karrooite (MgTi2O5) [Cmcm], (001) surface, 15.0 Å film by LDA+U => calculated lowest direct bandgap 2.998 eV [experiment: bulk MgTi2O5 (pseudobrookite, Cmcm): band gap = 3.4 eV]
Ga4As3P [P-43m], neutral As-on-P antisite, 32-atom cell, from the pure elements by DFT (r2SCAN) (remark: doubtful: it includes the strain energy of another functional's geometry) => E_form -0.01 eV
monoclinic PbSnBr₄ [#12], two-dimensional crystal, thickness 1 layer by rev-vdW-DF2 => ionization potential 6.70 eV
Ba2LaNbO6 [C2/m] by PBEsol0 => calculated largest spacing between adjacent energy levels near the Fermi level 5.235 eV, calculated gap between the highest occupied and lowest unoccupied levels 5.235 eV